{"compound": "otherwise chlorine-covered, 2×1-reconstructed (001) surface of silicon", "system": "reaction I* + H* → HI(g) (recombinative desorption) at the two atoms of one dimer (Si-I and Si-H), 2.36 nm² supercell", "method": "rev-vdW-DF2//r2SCAN+rVV10", "remark": "not checked against measurements", "energy of the separated products relative to the initial state [eV]": 2.88, "ΔE_rxn to the adsorbed products, prior to product desorption [eV]": 2.08, "E_des of the gas-phase product [eV]": 0.80}